Computed values

| formula | space group | case | theory | ΔE_sub [eV] |
|---|---|---|---|---|
| Ca3Zn4 | C2/m | In substituting for Zn (8-fold site), 1 in 20 | r²SCAN | -0.55 |
| Ir2 Sr1 Zn1 | R-3m | iron atom occupying an iridium lattice site (Fe_Ir), on 1 of 16 sublattice sites | PBEsol | 0.30 |